formula, space group, system, method, remark, result
InSbSTe2, R3m, -, MACE-MPA-0+D3(BJ) (machine-learned potential), -, ΔHf -0.3 eV per atom
Li2MnCoAs2, P-4m2, -, PET-OMat-S (machine-learned potential), without LO-TO splitting, highest optical phonon frequency at Γ 337 cm⁻¹
Hf3SiO8, Immm, -, SevenNet-l3i5 (machine-learned potential), -, ΔHf -3.2 eV per atom
AlN, -, "(110) film, about 9 Å thick", DFT (PBEsol), -, length of lattice vector a 2.859 Å; lattice parameter b 4.044 Å; mean NN distance 1.943 Å; z_max − z_min of the atomic positions 7.075 Å
YNbO4, P2/c, -, DFT (PBEsol), -, incompressibility 161 GPa
AlCl3, C2/m, "two-dimensional crystal, 1 layer", HSE06 hybrid DFT, "doubtful: the step to a band edge, which was taken from another method's bands, may not hold here", calculated VBM–CBM gap 7.0 eV
Ga6In6P9Sb2As, Pm, -, DFT (PBEsol), -, ΔHf -0.2 eV per atom
A7 Sb, -, "(0001) slab, 18.4 Å film", PET-MAD-S 1.6 (machine-learned potential), -, specific surface energy 0.2 J m⁻²
Ge2Sb2Se5, P-3m1, "sheet, 2 layers", DFT-LDA, -, electron affinity χ 5.0 eV
TaLaO4, I-4m2, "(100) slab, 6.0 Å film", DFT (PBE), -, specific surface energy 0.6 J m⁻²
Ge7C, Cm, "(010) surface, 5.7 Å film", DFT (PBEsol), -, specific surface energy 0.9 J m⁻²
half-Heusler BiPtLa, -, "neutral Vac_Pt, 24-atom cell, from the pure elements", r2SCAN meta-GGA, -, defect formation energy 1.0 eV